DFT results

With r2SCAN meta-GGA, we obtain for tetragonal Sr2Pd3InAs4 (P-4m2, no. 115) an unscreened Drude plasma energy of 3.16 eV, a smallest principal Drude plasma energy ħω_p of 2.23 eV, a lowest-energy plasmon of 13.41 eV, a solar absorptance of an opaque sample of 49 %, a visible light transmittance of a 10 nm film of 43 % and a spectral width of the hyperbolic regime of 0.00 eV.